Simulation summary

At the Meep, on r2SCAN level, CaFe4B4 (P42/n) shows an extinction ratio of the wire-grid polariser at a wavelength of 365 nm of 29.4 dB and a wire-grid transmittance T at λ = 365 nm of 65 %.
At the Meep, on r2SCAN level, Ho₅S₅Si (Cm) shows an extinction ratio of the wire-grid polariser at a wavelength of 365 nm of 9.1 dB and a wire-grid transmittance T at λ = 365 nm of 78 %.
At the Meep, on r2SCAN+U with the gap of HSE06 level, O₉V₂Zn₄ (P2₁) shows an extinction ratio of the wire-grid polariser at a wavelength of 365 nm of 0.0 dB and a wire-grid transmittance T at λ = 365 nm of 96 %.
At the Meep, on r2SCAN level, HfN₂Ti (P4/mmm) shows an extinction ratio of the wire-grid polariser at a wavelength of 365 nm of 6.4 dB and a wire-grid transmittance T at λ = 365 nm of 72 %.
According to Meep, on PBEsol, Ho3Sc2S7 (Cm) (gap: HSE06, wavelength: 365, period: 100, width: 30, height: 150) has an extinction ratio of the wire-grid polariser at a wavelength of 365 nm of 23.4 dB and a wire-grid transmittance T at λ = 365 nm of 68 %.
At the Meep, on r2SCAN level, Ba₂LiZn (R3m) shows an extinction ratio of the wire-grid polariser at a wavelength of 365 nm of 0.5 dB and a wire-grid transmittance T at λ = 365 nm of 33 %.
At the Meep, on r2SCAN level, Ni2CrSe4 (Imma) shows an extinction ratio of the wire-grid polariser at a wavelength of 365 nm of 19.9 dB and a wire-grid transmittance T at λ = 365 nm of 65 %.
At the Meep, on r2SCAN+rVV10 level, niobium(IV) telluride (P6̄m2) shows an extinction ratio of the wire-grid polariser at a wavelength of 365 nm of 39.0 dB and a wire-grid transmittance T at λ = 365 nm of 60 %.
According to Meep, on r2SCAN, CrMnSi₂ (P2₁) has an extinction ratio of the wire-grid polariser at a wavelength of 365 nm of 28.6 dB and a wire-grid transmittance T at λ = 365 nm of 65 %.
At the Meep, on r2SCAN level, Ga₅V₂ (P4/mbm) (gap: HSE06, wavelength: 365, period: 100, width: 30, height: 150) shows an extinction ratio of the wire-grid polariser at a wavelength of 365 nm of 39.7 dB and a wire-grid transmittance T at λ = 365 nm of 64 %.
According to Meep, on r2SCAN, Pd₂Ti (I4/mmm) has an extinction ratio of the wire-grid polariser at a wavelength of 365 nm of 41.8 dB and a wire-grid transmittance T at λ = 365 nm of 65 %.
At the Meep, on r2SCAN+rVV10 level, romarchite (tin(II) oxide) shows an extinction ratio of the wire-grid polariser at a wavelength of 365 nm of 25.4 dB and a wire-grid transmittance T at λ = 365 nm of 67 %.
At the Meep, on r2SCAN level, Co2GeAs (P21/c) shows an extinction ratio of the wire-grid polariser at a wavelength of 365 nm of 35.4 dB and a wire-grid transmittance T at λ = 365 nm of 63 %.
At the Meep, on r2SCAN level, antiperovskite InNNi₃ shows an extinction ratio of the wire-grid polariser at a wavelength of 365 nm of 23.6 dB and a wire-grid transmittance T at λ = 365 nm of 67 %.
According to Meep, on r2SCAN, MgPd4 (I4/m) has an extinction ratio of the wire-grid polariser at a wavelength of 365 nm of 24.4 dB and a wire-grid transmittance T at λ = 365 nm of 66 %.
At the Meep, on r2SCAN+U level, Magnéli phase O₉V₅ shows an extinction ratio of the wire-grid polariser at a wavelength of 365 nm of 6.9 dB and a wire-grid transmittance T at λ = 365 nm of 83 %.
At the Meep, on r2SCAN with the gap of HSE06 level, BiGd₃O₃ (C2/m) shows an extinction ratio of the wire-grid polariser at a wavelength of 365 nm of 19.5 dB and a wire-grid transmittance T at λ = 365 nm of 69 %.
At the Meep, on r2SCAN level, Ca₂Ge₂In (P4/mbm) shows an extinction ratio of the wire-grid polariser at a wavelength of 365 nm of 27.4 dB and a wire-grid transmittance T at λ = 365 nm of 66 %.
According to an index that was given by hand, GaMnNi₂ (I4/mmm) (gap: HSE06, wavelength: 365, period: 100, width: 30, height: 150) (remark: with an index that was given by hand) has an extinction ratio of the wire-grid polariser at a wavelength of 365 nm of 24.3 dB, a wire-grid transmittance T at λ = 365 nm of 66 %, a 365 nm refractive index (RI) of the film of 1.93 and an optical constant k of the film at 365 nm of 2.59.
According to Meep, on r2SCAN, Al₃Hf₃Ti₂ (R3̄m) has an extinction ratio of the wire-grid polariser at a wavelength of 365 nm of 29.9 dB and a wire-grid transmittance T at λ = 365 nm of 66 %.
At the Meep, on r2SCAN level, HfGeSe (P4/nmm) shows an extinction ratio of the wire-grid polariser at a wavelength of 365 nm of 37.2 dB and a wire-grid transmittance T at λ = 365 nm of 62 %.
According to Meep, on r2SCAN+rVV10, AlInO₂ (R3̄m) has an extinction ratio of the wire-grid polariser at a wavelength of 365 nm of 18.5 dB and a wire-grid transmittance T at λ = 365 nm of 64 %.
At the Meep, on r2SCAN+U with the gap of HSE06 level, inverse trirutile Cr₂O₆W (P4₂/mnm) shows an extinction ratio of the wire-grid polariser at a wavelength of 365 nm of 2.8 dB and a wire-grid transmittance T at λ = 365 nm of 92 %.
At the Meep, on r2SCAN level, BaBiPd (Pnma) shows an extinction ratio of the wire-grid polariser at a wavelength of 365 nm of 25.5 dB and a wire-grid transmittance T at λ = 365 nm of 65 %.